{"compound": "tetragonal MgPd5Te", "space_group": "#123", "system": "neutral antisite palladium on the tellurium sublattice, pure-element reservoirs, 28-atom supercell", "method": "mBEEF", "remark": "doubtful: it includes the strain energy of another functional's geometry", "E_f [eV]": 3.09}
{"compound": "SrAgCuGe2", "space_group": "I-4m2", "system": "neutral Ag interstitial, 25-atom cell, from the pure elements", "method": "optB88-vdW", "remark": "doubtful: it includes the strain energy of another functional's geometry", "E_f [eV]": 2.27}
{"compound": "Nb2Mo3N5", "space_group": "P-6m2", "system": "neutral Mo vacancy (site 1 of 2), 40-atom cell, from the pure elements", "method": "PET-OMAD-S (machine-learned potential)", "E_f [eV]": -0.13}
{"compound": "tetragonal NbPd6Zn", "space_group": "#123", "system": "neutral niobium monovacancy, pure-element reservoirs, 32-atom supercell", "method": "PET-OMat-S (machine-learned potential)", "E_f [eV]": 3.34}
{"compound": "tetragonal Fe2TlS2", "space_group": "#139", "system": "neutral hydrogen interstitial, pure-element reservoirs, 25-atom supercell", "method": "HSE06", "remark": "doubtful: it includes the strain energy of another functional's geometry", "E_f [eV]": 0.97}
{"compound": "Ni6In2C", "space_group": "Fm-3m", "system": "neutral C vacancy, 36-atom cell, from the pure elements", "method": "PET-OMat-S (machine-learned potential)", "E_f [eV]": 0.53}
{"compound": "monoclinic La2Ru2Zn", "space_group": "#12", "system": "neutral antisite lanthanum on the ruthenium sublattice, pure-element reservoirs, 30-atom supercell", "method": "HSE06", "remark": "doubtful: it includes the strain energy of another functional's geometry", "E_f [eV]": 1.09}
{"compound": "monoclinic ordered Hf0.875Ti0.125C", "space_group": "#12", "system": "neutral carbon monovacancy (site 3 of 3), pure-element reservoirs, 32-atom supercell", "method": "PBEsol", "E_f [eV]": 1.36}
{"compound": "monoclinic Ta2W2MoRu5", "space_group": "#10", "system": "neutral ruthenium monovacancy (next to 2 Mo, 5 Ru, 2 Ta and 4 W), pure-element reservoirs, 30-atom supercell", "method": "HSE06", "remark": "doubtful: it includes the strain energy of another functional's geometry", "E_f [eV]": 2.86}
{"compound": "tetragonal MgNi2In", "space_group": "#123", "system": "neutral antisite magnesium on the nickel sublattice, pure-element reservoirs, 32-atom supercell", "method": "r²SCAN-L", "remark": "doubtful: it includes the strain energy of another functional's geometry", "E_f [eV]": 0.74}
{"compound": "tetragonal Zr4MoIr3", "space_group": "#139", "system": "neutral antisite iridium on the zirconium sublattice, pure-element reservoirs, 32-atom supercell", "method": "PBEsol", "E_f [eV]": 2.31}
{"compound": "Ge5Si11", "space_group": "Cm", "system": "neutral Ge vacancy (site 2 of 5), 32-atom cell, Ge-rich", "method": "r2SCAN", "E_f [eV]": 3.60}
{"compound": "hexagonal Co2Al5", "space_group": "#194", "system": "neutral antisite aluminum on the cobalt sublattice (6-fold site), 28-atom supercell, Co-rich conditions", "method": "PBEsol", "E_f [eV]": 4.58}
{"compound": "monoclinic MgZn5S4Se2", "space_group": "#8", "system": "neutral antisite selenium on the zinc sublattice (site 5 of 5), pure-element reservoirs, 24-atom supercell", "method": "BEEF-vdW", "remark": "doubtful: it includes the strain energy of another functional's geometry", "E_f [eV]": 3.99}
{"compound": "rhombohedral La3MoO6", "space_group": "#148", "system": "neutral hydrogen interstitial, pure-element reservoirs, 40-atom supercell", "method": "mBEEF", "remark": "not the ground state; doubtful: it includes the strain energy of another functional's geometry", "E_f [eV]": 0.47}
{"compound": "tetragonal ordered NbW0.5Mo0.5", "space_group": "#123", "system": "neutral molybdenum monovacancy, pure-element reservoirs, 32-atom supercell", "method": "HSE06", "remark": "doubtful: it includes the strain energy of another functional's geometry", "E_f [eV]": 3.43}
{"compound": "tetragonal ScPd14Zn", "space_group": "#123", "system": "neutral boron interstitial, pure-element reservoirs, 32-atom supercell", "method": "r²SCAN+SOC", "remark": "doubtful: it includes the strain energy of another functional's geometry", "E_f [eV]": -1.00}
{"compound": "LaPdAuSn2", "space_group": "P-1", "system": "neutral Pd-on-Au antisite, 30-atom cell, from the pure elements", "method": "r2SCAN", "E_f [eV]": -0.41}
{"compound": "Cu3AsTe4", "space_group": "I-42m", "system": "neutral As vacancy, 32-atom cell, from the pure elements", "method": "SevenNet-l3i5 (machine-learned potential)", "E_f [eV]": 1.27}
{"compound": "orthorhombic NbW2MoS8", "space_group": "#44", "system": "neutral sulfur monovacancy (site 2 of 4), pure-element reservoirs, 24-atom supercell", "method": "optB88-vdW", "remark": "doubtful: it includes the strain energy of another functional's geometry", "E_f [eV]": 2.76}
{"compound": "tetragonal Cd2HgZnSe4", "space_group": "#115", "system": "neutral cadmium monovacancy, pure-element reservoirs, 32-atom supercell", "method": "optB88-vdW", "remark": "doubtful: it includes the strain energy of another functional's geometry", "E_f [eV]": 2.64}
{"compound": "tetragonal Be12Nb", "space_group": "#139", "system": "neutral beryllium monovacancy (14-fold site), 52-atom supercell, Nb-rich conditions", "method": "r2SCAN", "E_f [eV]": 1.60}
{"compound": "trigonal BaScV2O8", "space_group": "#164", "system": "neutral barium interstitial, pure-element reservoirs, 36-atom supercell", "method": "r²SCAN+rVV10", "E_f [eV]": -10.11}
{"compound": "tetragonal HfZrCN", "space_group": "#119", "system": "neutral hafnium monovacancy (next to 4 C and 2 N), pure-element reservoirs, 32-atom supercell", "method": "HSE06", "remark": "doubtful: it includes the strain energy of another functional's geometry", "E_f [eV]": 6.62}
{"compound": "YAuIn", "space_group": "P31m", "system": "neutral In-on-Y antisite, 27-atom cell, from the pure elements", "method": "HSE06", "remark": "doubtful: it includes the strain energy of another functional's geometry", "E_f [eV]": 2.05}
{"compound": "monoclinic Co2Ni3Al2", "space_group": "#12", "system": "neutral nickel monovacancy (next to 4 Al, 5 Co and 3 Ni), pure-element reservoirs, 28-atom supercell", "method": "PBEsol", "E_f [eV]": 1.72}
{"compound": "triclinic GaAsS3Se", "space_group": "#1", "system": "neutral gallium monovacancy, pure-element reservoirs, 36-atom supercell", "method": "PBEsol", "E_f [eV]": 2.70}
{"compound": "tetragonal LaCu2BiO2Te2", "space_group": "#99", "system": "neutral antisite tellurium on the copper sublattice, pure-element reservoirs, 32-atom supercell", "method": "r2SCAN", "E_f [eV]": 2.14}
{"compound": "monoclinic Ca3Ag7Zn2", "space_group": "#12", "system": "neutral antisite silver on the calcium sublattice (20-fold site), pure-element reservoirs, 36-atom supercell", "method": "HSE06", "remark": "doubtful: it includes the strain energy of another functional's geometry", "E_f [eV]": 1.04}
{"compound": "tetragonal Ti3TaRu3Co", "space_group": "#99", "system": "neutral titanium monovacancy (site 3 of 3), pure-element reservoirs, 32-atom supercell", "method": "SevenNet-l3i5 (machine-learned potential)", "E_f [eV]": 2.62}
{"compound": "tetragonal Mg3Pd12Al", "space_group": "#123", "system": "neutral palladium monovacancy (site 5 of 5), pure-element reservoirs, 32-atom supercell", "method": "PET-OMat-S (machine-learned potential)", "E_f [eV]": 1.06}
{"compound": "InGa7As3Sb5", "space_group": "Pm", "system": "neutral Sb vacancy (site 2 of 5), 32-atom cell, from the pure elements", "method": "HSE06", "remark": "doubtful: it includes the strain energy of another functional's geometry", "E_f [eV]": 2.64}